According to PBE, ordered Hf0.25Zr0.75O2 (P-4m2) has a lattice constant a of 3.611 Å and a lattice constant c of 10.54 Å.

According to PBEsol, BeHgZn2Se2Te2 (Pmm2) has a lattice constant a of 4.118 Å, a lattice constant b of 8.280 Å, a lattice constant c of 5.850 Å, a density of 6.273 g/cm³, a mean distance to the nearest neighbour of 2.427 Å and a mean distance from Be to its 4 nearest neighbours of 2.353 Å.

According to r²SCAN, N substituting for C in 2H-SiC (P63mc) (1 in 18) has a lattice constant a of 3.076 Å, a lattice constant c of 5.025 Å, a mean distance from the doped site to its 4 nearest neighbours of 1.909 Å and a change in volume per atom of -0.361 %.

According to PBE, Cd substituting for In (next to 1 S and 3 Te) in In2Te2S (Cm) (1 in 12) has a lattice constant a of 14.40 Å, a lattice constant b of 4.188 Å, a lattice constant c of 6.236 Å, a mean distance from the doped site to its 4 nearest neighbours of 2.775 Å and a change in volume per atom of -0.779 %.

According to PBE+D3(BJ), cadmium replacing bismuth in demicheleite-(Br) (bismuth sulfide bromide) (1 of 8 replaced) has a lattice constant a of 8.266 Å, a lattice constant b of 4.055 Å, a lattice constant c of 9.545 Å, a mean distance from the doped site to its 5 nearest neighbours of 2.759 Å and a change in volume per atom of -0.687 %.

According to PBE, indium replacing lead in PbTiO3 (lead titanium oxide) (Cmm2) (doped with 25% indium and biaxially strained by +1% in the (110) plane) has a lattice constant a of 5.400 Å, a lattice constant b of 5.481 Å, a lattice constant c of 4.802 Å, a mean distance from the doped site to its 4 nearest neighbours of 2.297 Å and a change in volume per atom of -0.269 %.

At the r²SCAN level, ordered Sc0.5Al0.5N (R-3m) shows a lattice constant a of 3.032 Å and a lattice constant c of 29.69 Å.

At the PBE+D3(BJ) level, ScAsSe2Te (R3m) shows a lattice constant a of 3.873 Å, a lattice constant c of 27.73 Å, a density of 5.605 g/cm³, a mean distance to the nearest neighbour of 2.713 Å and a mean spacing of the layers of 9.244 Å.

At the PBE level, a sheet of PtSe2 shows a lattice constant a of 3.747 Å and a height between the outermost atoms of 2.616 Å.

At the PBE level, ordered In0.8Ga0.2P0.2As0.8 (Cm) shows a lattice constant a of 7.394 Å, a lattice constant b of 4.305 Å, a lattice constant c of 17.68 Å, a density of 5.122 g/cm³, a mean distance to the nearest neighbour of 2.594 Å and a mean distance from Ga to its 4 nearest neighbours of 2.561 Å.

According to r²SCAN, gallium replacing germanium (site 1 of 3) in ordered GeS0.25Te0.75 (Cm) (6.25% Ga substitution) has a lattice constant a of 11.89 Å, a lattice constant b of 8.123 Å, a lattice constant c of 4.417 Å, a mean distance from the doped site to its nearest neighbour of 2.482 Å and a change in volume per atom of -0.421 %.

At the PBEsol level, lead replacing indium in ordered In0.5Al0.5O (P63/mmc) (1 of 8 replaced) shows a lattice constant a of 2.917 Å, a lattice constant c of 12.94 Å, a mean distance from the doped site to its 2 nearest neighbours of 2.354 Å and a change in volume per atom of 1.768 %.

At the PBEsol level, In substituting for Mg (site 1 of 2) in Mg3ZnO4 (Pmmm) (8.33% In) shows a lattice constant a of 3.040 Å, a lattice constant b of 4.284 Å, a lattice constant c of 6.062 Å, a mean distance from the doped site to its 6 nearest neighbours of 2.207 Å and a change in volume per atom of 4.487 %.

At the r²SCAN level, In (indium metal) (R-3m) shows a lattice constant a of 3.536 Å and a lattice constant c of 7.408 Å.

According to PBE, In3Ga2P3As2 (Cm) has a lattice constant a of 7.170 Å, a lattice constant b of 4.171 Å, a lattice constant c of 17.18 Å, a density of 4.742 g/cm³, a mean distance to the nearest neighbour of 2.511 Å and a mean distance from As to its 4 nearest neighbours of 2.573 Å.

According to r²SCAN, Ge substituting for Ga (site 1 of 2) in AlInGa2O6 (R3) (1 in 8) has a lattice constant a of 5.085 Å, a lattice constant c of 13.66 Å, a mean distance from the doped site to its 6 nearest neighbours of 1.993 Å and a change in volume per atom of 1.166 %.